Computed values

LaPdSn in Pnma, Ba substituting for La, 1 in 8; r2SCAN+SOC; D(E) averaged from about 0.4 eV below to about 0.4 eV above E_F 0.657 states/eV per atom
Pt5Ta, (110) slab, about 14 Å thick ({311} on the underlying cubic axes); HISS; D(E) averaged from about 0.2 eV below to about 0.2 eV above E_F 0.435 states/eV per atom
triclinic Mg3Y2SiGe in P-1; DFT (r2SCAN); D(E) averaged from about 0.4 eV below to about 0.4 eV above E_F 0.455 states/eV per atom; formation energy referenced to the C2/m phases of Y2Mg3Si2 and Y2Mg3Ge2 2.588 meV per atom
tetragonal Mg2KRbH6 in P4/mmm, substitutional Na impurity at the K site, 1 in 4; rev-vdW-DF2 (remark: doubtful: it includes the strain energy of another functional's geometry); substitution energy E_sub 0.6 eV